First-principles data

## alpha-SnO [P4/nmm], +3% biaxial strain in the (001) plane, other dimensions held
PBE+D3(BJ) results
lowest optical-branch frequency at the BZ center (negative for an imaginary mode): 102.2 cm-1

## CuGaC [F-43m]
PET-OMAD-S (machine-learned potential) results
mean atomic volume: 11 Å3/atom